Computed values

According to ωB97M-V//r2SCAN+rVV10 with a CCSD(T) cluster correction, the reaction Ge-H* + B2H6 → Ge-B2H5* + H2 on Ge(100) (2×1) reconstructed surface with every dimer atom capped by one H (simulation cell cross-section 1.28 nm²) (remark: r2SCAN+rVV10 missed its lab check on barriers; a higher saddle may lie on the way; other bonds change too; the saddle may be that of another motion) has an apparent activation energy relative to the separated reactants of 1.24 eV.

According to optB88-vdW//r2SCAN+rVV10, the reaction Si2Cl6 → Si(SiCl3)Cl2* + Cl* at a full inhibitor layer of aniline (bound by aniline → C6H6N* + ½ H2; 5.4 per nm²), less one molecule per cell, on clean (111) surface of copper (simulation cell cross-section 1.48 nm²) (remark: not checked against measurements) has an apparent activation energy relative to the separated reactants of 1.31 eV, an activation barrier from the adsorbed state of 1.82 eV, an ETS(inhibited) − ETS(uninhibited), each at its best site of 1.17 eV and an E(adsorbed products) − E(separated reactants) of -0.58 eV.

At the optB88-vdW//r2SCAN+rVV10 level, the reaction O-H* + Hf(NO3)4 → O-Hf(NO3)3* + HNO3 at a full inhibitor layer of (dimethylamino)trimethylsilane (bound by SiMe3(NMe2) + H* → SiC3H9* + C2H7N; 2.5 per nm²) on a-HfO2 (6.7 OH/nm²) (simulation cell cross-section 1.19 nm²) (remark: not checked against measurements; from a constrained structure, not a true saddle; one patch of a glass that a learned potential made) shows an apparent activation energy relative to the separated reactants of 0.17 eV, an activation barrier from the adsorbed state of 1.03 eV and an ETS(inhibited) − ETS(uninhibited), each at its best site of 1.70 eV.

According to rev-vdW-DF2//r2SCAN+rVV10, the reaction O-H* + Ru(tmm)(CO)3 → O-Ru(CO)3(tmm·H)* (Ru(tmm)(CO)3 = tricarbonyl(trimethylenemethane)ruthenium) at a full inhibitor layer of 3-hexyne (bound by hexyne + H* → C6H11*; 3.1 per nm²), less one molecule per cell, on TiN(111) with θ(O) = 1 at the next N sites and θ(H) = 1/3 on top of the O (simulation cell cross-section 1.62 nm²) (remark: not checked against measurements; from a constrained structure, not a true saddle) has an apparent activation energy relative to the separated reactants of 2.91 eV, an activation barrier from the adsorbed state of 3.31 eV and an ETS(inhibited) − ETS(uninhibited), each at its best site of 1.98 eV.

According to rev-vdW-DF2//r2SCAN+rVV10, the reaction Hf(NMe2)4 → C8H23HfN4* + H* (by C-H scission; Hf(NMe2)4 = tetrakis(dimethylamido)hafnium) at a full inhibitor layer of benzoic acid (bound by PhCOOH → C7H5O2* + ½ H2; 2.0 per nm²), less one molecule per cell, on clean (110) surface of tungsten (simulation cell cross-section 1.48 nm²) (remark: not checked against measurements) has an apparent activation energy relative to the separated reactants of -1.38 eV, an activation barrier from the adsorbed state of 0.28 eV, an ETS(inhibited) − ETS(uninhibited), each at its best site of 1.66 eV and an E(adsorbed products) − E(separated reactants) of -1.82 eV.

At the rev-vdW-DF2//r2SCAN+rVV10 level, the reaction O-H* + Ru(acac)3 → O-Ru(acac)2* + Hacac (Ru(acac)3 = tris(acetylacetonato)ruthenium) on monoclinic ZrO2(-111), hydroxylated (4.5 bridging OH per nm²) (simulation cell cross-section 1.33 nm²) (remark: r2SCAN+rVV10 missed its lab check on barriers; crowded by its periodic images) shows an apparent activation energy relative to the separated reactants of -0.10 eV.

At the ωB97M-V//r2SCAN+rVV10 level, the reaction [C6H6N]H* + Hf(NMe2)4 → [C6H6N]Hf(NMe2)3* + HNMe2 (Hf(NMe2)4 = tetrakis(dimethylamido)hafnium) at a full inhibitor layer of aniline (bound by aniline → aniline*; 0.9 per nm²) on amorphous Al2O3 with 7.2 × 10¹⁴ F atoms/cm² (simulation cell cross-section 1.11 nm²) (remark: not checked against measurements; an unconfirmed saddle; one patch of a glass that a learned potential made; the slab has a lower form) shows an apparent activation energy relative to the separated reactants of -0.96 eV and an activation barrier from the adsorbed state of 0.80 eV.

At the rev-vdW-DF2//r2SCAN+rVV10 level, the reaction Hf(NMe2)4 → C8H23HfN4* + H* (by C-H scission; Hf(NMe2)4 = tetrakis(dimethylamido)hafnium) at a full inhibitor layer of diethyl disulfide (bound by Et2S2 → 2 C2H5S*; 2.5 per nm²), less one molecule per cell, on bare Ru(0001) (1.57 nm² cell) (remark: not checked against measurements; an unconfirmed saddle) shows an apparent activation energy relative to the separated reactants of -0.28 eV, an activation barrier from the adsorbed state of 0.58 eV and an ETS(inhibited) − ETS(uninhibited), each at its best site of 2.56 eV.

According to rev-vdW-DF2//r2SCAN+rVV10, the reaction Mo(C6H6)* + H2 → MoH(C6H6)* + H* (with that H on an atom that held the fragment) on amorphous TiO2 with 4.1 OH per nm², carrying the product of Mo(C6H6)2 → Mo(C6H6)* + C6H6 (1.46 nm² cell) (remark: not checked against measurements; a lower path may exist; one patch of a glass that a learned potential made; the precursor's own reaction is doubtful; the reference surface relaxed to a lower form) has an apparent activation energy relative to the separated reactants of 1.19 eV.

According to rev-vdW-DF2//r2SCAN+rVV10, the reaction Mo(PhEt)2 → Mo(PhEt)* + PhEt (Mo(PhEt)2 = bis(ethylbenzene)molybdenum) on amorphous SiO2 with 4.1 × 10¹⁴ F atoms/cm² (simulation cell cross-section 1.45 nm²) (remark: r2SCAN+rVV10 missed its lab check on barriers; a lower path may exist; a structure isn't fully relaxed; one patch of a glass that a learned potential made; the products lie above the transition state; the slab has a lower form) has an apparent activation energy relative to the separated reactants of 1.41 eV.

At the r2SCAN+rVV10 level, the reaction [C4H9S]* + MoO2Cl2 → Cl* + [C4H9S]MoO2Cl at a full inhibitor layer of butanethiol (bound by BuSH → C4H9S* + ½ H2; 7.0 per nm²), less one molecule per cell, on clean (111) surface of rhodium (simulation cell cross-section 0.99 nm²) (remark: not checked against measurements; from a constrained structure, not a true saddle; r2SCAN+rVV10's magnetism here may be an artefact; the reference layer relaxed to a lower form; the top may be a constrained point on the way into the layer) shows an apparent activation energy relative to the separated reactants of 0.89 eV.

According to rev-vdW-DF2//r2SCAN+rVV10, the reaction [C4H9O3P]H* + HfCl4 → [C4H9O3P]HfCl3* + HCl at a full inhibitor layer of butylphosphonic acid (bound by BuPO3H2 → PC4H10O3* + ½ H2; 5.2 per nm²), less one molecule per cell, on bare cubic TaN(100), distorted (simulation cell cross-section 1.54 nm²) (remark: not checked against measurements; from a constrained structure, not a true saddle; its electronic state is in doubt; the ideal slab's distortion is peculiar to this cell; the reference layer relaxed to a lower form) has an apparent activation energy relative to the separated reactants of 1.59 eV and an activation barrier from the adsorbed state of 2.07 eV.

According to optB88-vdW//r2SCAN+rVV10, the reaction O-H* + Ru(EtCp)2 → O-Ru(EtCp)* + EtCpH (Ru(EtCp)2 = bis(ethylcyclopentadienyl)ruthenium) at a full inhibitor layer of acetylacetone (enol) (bound by Hacac + OH* → C5H7O2* + H2O; 2.5 per nm²) on Ru(0001) surface covered by disordered RuO2 with 3.8 OH/nm² (Ru native-oxide model) (simulation cell cross-section 1.57 nm²) (remark: not checked against measurements; its electronic state is in doubt; one patch of a glass that a learned potential made) has an apparent activation energy relative to the separated reactants of 1.93 eV, an activation barrier from the adsorbed state of 3.54 eV, an ETS(inhibited) − ETS(uninhibited), each at its best site of 1.84 eV, an E(adsorbed products) − E(separated reactants) of 1.38 eV and a ΔEr for non-interacting reactants going to non-interacting products of 1.02 eV.

At the rev-vdW-DF2//r2SCAN+rVV10 level, the reaction O-H* + Ru(tmm)(CO)3 → O-Ru(CO)3(tmm·H)* (Ru(tmm)(CO)3 = tricarbonyl(trimethylenemethane)ruthenium) at a full inhibitor layer of (dimethylamino)trimethylsilane (bound by SiMe3(NMe2) + H* → SiC3H9* + C2H7N; 2.8 per nm²), less one molecule per cell, on wurtzite CoO(0001) with 5.7 bridging OH per nm² (a model of cobalt's native oxide) (1.40 nm² cell) (remark: not checked against measurements; this method nearly closes the oxide's gap) shows an apparent activation energy relative to the separated reactants of 0.98 eV, an activation barrier from the adsorbed state of 1.62 eV, an ETS(inhibited) − ETS(uninhibited), each at its best site of 0.54 eV and an E(adsorbed products) − E(separated reactants) of -0.23 eV.

According to r2SCAN+rVV10, the reaction N-H* + HfCl4 → N-HfCl3* + HCl at a full inhibitor layer of octylphosphonic acid (bound by OctPO3H2 + NH2* → PC8H18O3* + NH3; 4.3 per nm²) on amorphous Si3N4 with 4.3 NH2 and 4.3 NH per nm² (1.16 nm² cell) (remark: not checked against measurements; from a constrained structure, not a true saddle; its edge-sharing tetrahedra may be unusually reactive; one patch of a glass that a learned potential made; the slab has a lower form) has an apparent activation energy relative to the separated reactants of 3.25 eV, an activation barrier from the adsorbed state of 3.68 eV and an ETS(inhibited) − ETS(uninhibited), each at its best site of 4.54 eV.

According to optB88-vdW//r2SCAN+rVV10, the reaction O-H* + HfCp(NMe2)3 → O-Hf(NMe2)3* + CpH (with further changes of bonds; HfCp(NMe2)3 = (cyclopentadienyl)tris(dimethylamido)hafnium) on hydroxylated rutile SnO2(110), with 4.7 terminal OH and 4.7 bridging OH per nm² (1.29 nm² cell) (remark: r2SCAN+rVV10 missed its lab check on barriers; a higher saddle may lie on the way; a lower path may exist; sensitive to the slab's thickness) has an apparent activation energy relative to the separated reactants of -0.17 eV.